With HSE06, we obtain for Au₃InBiSb [Cmme] ((2+2) SL) a calculated band-gap energy of 0.00 eV.

With r²SCAN+rVV10, we obtain for CrHfCN [Pmma] ((2+2) SL) a V/N of 10.7 Å³/atom.